Simulation summary

Q: What does DFT (r2SCAN) give for rhombohedral Sr2MgAg16 (R3m)?
A: The plasma frequency ω_p is 5.29 eV, the square root of the mean-square Fermi velocity is 8.36 ×10⁵ m/s, the ρ·λ is 15.6 ×10⁻¹⁶ Ω m², the smallest intraband plasma frequency is 5.00 eV, the maximum plasma frequency is 5.84 eV and the ρ_0λ along the best axis is 13.8 ×10⁻¹⁶ Ω m².

Task: estimate the DFT (r2SCAN) result for orthorhombic SrPd2In4 (Pnma).
Answer: plasma frequency ω_p 4.21 eV, square root of the mean-square Fermi velocity 6.18 ×10⁵ m/s, ρ·λ 18.2 ×10⁻¹⁶ Ω m², smallest intraband plasma frequency 2.84 eV, maximum plasma frequency 5.64 eV and ρ_0λ along the best axis 10.8 ×10⁻¹⁶ Ω m²